Calculated properties

## PbHSeBr (space group P63mc)
revTPSS results
formation energy: -0.43 eV/atom

## NbTiMoS$_6$ (space group P3m1, trigonal)
HSE06+D3(BJ) results
formation energy: -1.24 eV/atom

## ZrPdAuIn (space group F-43m, cubic)
HSE results
remark: doubtful: it includes the strain energy of another functional's geometry
formation energy: -0.72 eV/atom

## Sr$_4$CdS$_5$ (space group I4/m, tetragonal)
HSE results
formation energy: -1.93 eV/atom